Simulation summary

- MoCo₃Ni₃ (#146): r2SCAN meta-GGA largest atomic moment 1.86 μB, magnetisation 0.93 T, size of the spin polarisation at Fermi level 25 %, lead of parallel spins over the best other order 48 meV per magnetic atom
- TiVPd₂Si₂ (#31): r2SCAN meta-GGA (remark: the magnetic order is undecided) largest atomic moment 1.58 μB, magnetisation 0.14 T, size of the spin polarisation at Fermi level 5 %, lead of parallel spins over the best other order 1.3 meV per magnetic atom
- Pt₂NiIn (#63): r2SCAN meta-GGA largest atomic moment 0.83 μB, magnetisation 0.00 T, size of the spin polarisation at Fermi level 0.00 %, lead of parallel spins over the best other order -4 meV per magnetic atom
- VTe (R-3m): r2SCAN+rVV10 largest atomic moment 2.69 μB, magnetisation 0.00 T, lead of parallel spins over the best other order -81.3 meV per magnetic atom
- ScTiSi (#129): r2SCAN meta-GGA (remark: the magnetic order is undecided) largest atomic moment 0.60 μB, magnetisation 0.11 T, size of the spin polarisation at Fermi level 39 %, lead of parallel spins over the best other order 0.8 meV per magnetic atom
- Cr₆GaGe (#200): r2SCAN meta-GGA largest atomic moment 2.28 μB, magnetisation 0.00 T, size of the spin polarisation at Fermi level 0.00 %, lead of parallel spins over the best other order -111 meV per magnetic atom
- AgInO(AsO₄) (#2): r2SCAN+rVV10 largest atomic moment 0.44 μB, magnetisation 0.00 T, lead of parallel spins over the best other order -8 meV per magnetic atom
- Na₂CuO₂ (#71): r2SCAN+U largest atomic moment 0.63 μB, magnetisation 0.00 T, lead of parallel spins over the best other order -7 meV per magnetic atom
- YFe₄Si₂ (#58): r2SCAN meta-GGA largest atomic moment 2.58 μB, magnetisation 1.07 T, size of the spin polarisation at Fermi level 24 %, lead of parallel spins over the best other order 8 meV per magnetic atom
- Sr6CoRuSi (Cmcm): r2SCAN meta-GGA largest atomic moment 1.85 μB, magnetisation 0.00 T, size of the spin polarisation at Fermi level 0.00 %, lead of parallel spins over the best other order -27 meV per magnetic atom
- Co₂FeGa (#225): r2SCAN meta-GGA largest atomic moment 2.95 μB, magnetisation 1.32 T, size of the spin polarisation at Fermi level 6 %; vs experiment: saturation moment per atom 1.3 μB (low temperature compared to Tc, SQUID magnetometry)
- Cr₄Sb₂P₃ (#31): r2SCAN+rVV10 largest atomic moment 3.19 μB, magnetisation 0.23 T, size of the spin polarisation at Fermi level 11 %, lead of parallel spins over the best other order -55 meV per magnetic atom
- Mg₂Fe₂Se₅ (#13): r2SCAN+rVV10 largest atomic moment 3.24 μB, lead of parallel spins over the best other order -369 meV per magnetic atom
- Tm₂FeC₄ (#72): r2SCAN meta-GGA (remark: 4f moments left out) largest atomic moment 0.48 μB, magnetisation 0.00 T, size of the spin polarisation at Fermi level 0.00 %, lead of parallel spins over the best other order -6 meV per magnetic atom
- FeRu₂ (#63): r2SCAN meta-GGA largest atomic moment 2.75 μB, magnetisation 0.00 T, size of the spin polarisation at Fermi level 0.00 %, lead of parallel spins over the best other order -165 meV per magnetic atom
- Bi2VTe5 (Pm): r2SCAN+rVV10 (remark: the magnetic order is undecided) largest atomic moment 2.58 μB, magnetisation 0.14 T, lead of parallel spins over the best other order 1 meV per magnetic atom
- HfMnZn₂ (#11): r2SCAN meta-GGA largest atomic moment 3.30 μB, magnetisation 0.00 T, size of the spin polarisation at Fermi level 0.00 %
- Mn₃NiSi₄ (#4): r2SCAN meta-GGA largest atomic moment 2.19 μB, magnetisation 0.00 T, size of the spin polarisation at Fermi level 0.00 %, lead of parallel spins over the best other order -15.5 meV per magnetic atom
- CsRuClO₆ (#2): r2SCAN meta-GGA (remark: the magnetic order is undecided) largest atomic moment 0.20 μB, magnetisation 0.02 T, size of the spin polarisation at Fermi level 91 %, lead of parallel spins over the best other order 0.0 meV per magnetic atom
- In2MoO5 (Pnma): r2SCAN+U largest atomic moment 0.97 μB, magnetisation 0.00 T, lead of parallel spins over the best other order -78 meV per magnetic atom
- RuVO₅ (#85): r2SCAN+rVV10 largest atomic moment 1.15 μB, magnetisation 0.00 T, lead of parallel spins over the best other order -198 meV per magnetic atom
- Fe₂PdS₄ (#74): r2SCAN+rVV10 largest atomic moment 3.37 μB, magnetisation 0.08 T, size of the spin polarisation at Fermi level 11 %, lead of parallel spins over the best other order -239 meV per magnetic atom
- NbMnGe (P-62m): GGA-PBEsol largest atomic moment 1.93 μB, magnetisation 0.10 T, size of the spin polarisation at Fermi level 17 %, lead of parallel spins over the best other order -86 meV per magnetic atom
- Tb₆CrTe₂ (#189): r2SCAN meta-GGA (remark: 4f moments left out) largest atomic moment 3.52 μB, magnetisation 0.04 T, size of the spin polarisation at Fermi level 10 %, lead of parallel spins over the best other order 8 meV per magnetic atom